Cd3SSeTe [P63mc, No. 186] by mBEEF (remark: doubtful: it includes the strain energy of another functional's geometry) => formation energy -0.63 eV per atom
AlGa2InP3Sb [Pm, No. 6] by HSE06 => formation energy -0.38 eV per atom
AlFeHfRh [F-43m, No. 216] by SevenNet-l3i5 (machine-learned potential) => formation energy -0.74 eV per atom
AgTiVZr3 [I4/mmm, No. 139] by PBEsol (remark: doubtful) => formation energy 0.04 eV per atom
ScPdSi [Pnma] by SevenNet-l3i5 (machine-learned potential) => formation energy -0.99 eV per atom
WZn3Zr4 [P4/mmm, No. 123] by MACE-MPA-0 (machine-learned potential) => formation energy -0.19 eV per atom
InLaSe3 [P21/m] by PBEsol+D3(BJ)-ATM (remark: doubtful: it includes the strain energy of another functional's geometry) => formation energy -1.13 eV per atom
CaPt2Y [Amm2, No. 38] by PET-OMAD-S (machine-learned potential) => formation energy -1.01 eV per atom
As2GaIn [Pmc21, No. 26] by HSE06 => formation energy -0.40 eV per atom
BaCaGe [Pnma, No. 62] by PBEsol => formation energy -0.62 eV per atom
Mg3Ge2 [P4/mbm] by AM05 (remark: doubtful: it includes the strain energy of another functional's geometry) => formation energy -0.15 eV per atom
AuSb3Sn4 [Pmn21, No. 31] by r2SCAN => formation energy 0.02 eV per atom